Computed values

formula & case & method & Ga-F Wiberg bond order (new bond) \\
\hline
first intermediate in the aqueous cleavage of the Ga-O bond of Ga(OH)2(H2O)-OIn(OH)2(H2O) (a cluster model of an oxide of In, Ga, Zn or Sn, such as IGZO or ITO) by HF2⁻ & 3 further explicit waters, etchant at 1 mol/L, a path on which the metal first binds the new group; at this point: with the bond whole and a new group other than water on the metal & ωB97M-V/SMD//B3LYP-D4 & 0.41 \\